amorphous mixed oxide of indium, gallium and zinc in the atomic proportions 1:4:1, Ga atom (bonded to 5 O; 2.77 Å from the defect) at interstitial H (charge +1; as a hydroxyl; nearest metals Ga at 2.4 Å, Ga at 2.4 Å, Ga at 2.8 Å, Zn at 3.0 Å and Ga at 3.1 Å) / r2SCAN (remark: such values missed their lab check; a learned potential made the glass) / quadrupole coupling C_Q of ⁷¹Ga 17.9 MHz / field-gradient asymmetry η 0.25
non-crystalline Ga-Zn oxide of metal composition Ga:Zn = 1:1, Ga atom (bonded to 4 O at 1.80 to 1.88 Å) (the higher in coupling of 2 such), no defects, quench #7 / r2SCAN with semicore states (remark: such values missed their lab check; a learned potential made the glass) / quadrupole coupling C_Q of ⁷¹Ga 13.5 MHz
amorphous Ga-Zn oxide (Ga:Zn = 2:1), Ga atom (bonded to 4 O; 3.63 Å from the defect) at interstitial H (charge -1; as H on metal; nearest metals Ga at 1.6 Å, Zn at 1.9 Å, Ga at 3.0 Å, Ga at 3.3 Å and Ga at 3.6 Å) / HSE06 on r2SCAN geometries (remark: such values missed their lab check; a learned potential made the glass; usually not the lowest form at this charge; includes a lasting rearrangement of the glass) / quadrupole coupling C_Q of ⁷¹Ga 11.9 MHz
non-crystalline In-Ga oxide of metal composition In:Ga = 1:5, Ga atom (neighbours O at 1.82, 1.86, 1.87 and 1.93 Å; nearest metal Ga at 2.88 Å; 2.46 Å from the defect) at interstitial H (charge +1; as a hydroxyl; nearest metals Ga at 2.5 Å, In at 2.6 Å, Ga at 2.6 Å, Ga at 2.7 Å and In at 2.8 Å) / LAK on r2SCAN geometries (remark: such values missed their lab check; a learned potential made the glass) / quadrupole coupling C_Q of ⁷¹Ga 22.5 MHz / field-gradient asymmetry η 0.11